{"compound": "SrPbBr", "space_group": "R-3m", "method": "PBEsol", "energy of formation [eV/atom]": -1.30}
{"compound": "AuEuAs", "space_group": "#194", "method": "r2SCAN", "remark": "doubtful: it includes the strain energy of another functional's geometry", "energy of formation [eV/atom]": -1.07}
{"compound": "SnIn2Au2", "space_group": "#156", "method": "SevenNet-l3i5 (machine-learned potential)", "energy of formation [eV/atom]": -0.08}
{"compound": "Zn2Ag4Ba2SiGe", "space_group": "#25", "system": "1 + 1 superlattice", "method": "PBEsol", "energy of formation [eV/atom]": -0.21}
{"compound": "Fe4Co2SiGe", "space_group": "P-4m2", "system": "1 + 1 superlattice", "method": "WC", "energy of formation [eV/atom]": -0.29}
{"compound": "Bi2HgZnSr2Na2", "space_group": "#115", "system": "3 + 3 superlattice", "method": "HSE06", "energy of formation [eV/atom]": -0.57}
{"compound": "LaSc3As2P2", "space_group": "Cmmm", "system": "1 + 1 superlattice", "method": "PBEsol", "energy of formation [eV/atom]": -1.42}
{"compound": "AlInZr2", "space_group": "#65", "method": "PBEsol", "energy of formation [eV/atom]": -0.40}
{"compound": "YSi3", "space_group": "#63", "method": "r2SCAN+SOC", "energy of formation [eV/atom]": -0.35}
{"compound": "CsBaSb", "space_group": "P63/mmc", "method": "PET-OMAD-S+D3(BJ) (machine-learned potential)", "energy of formation [eV/atom]": -0.86}
{"compound": "Al2Pt3Co", "space_group": "#8", "method": "PBEsol", "energy of formation [eV/atom]": -0.60}
{"compound": "GdKS2", "space_group": "#166", "method": "PBEsol", "energy of formation [eV/atom]": -1.92}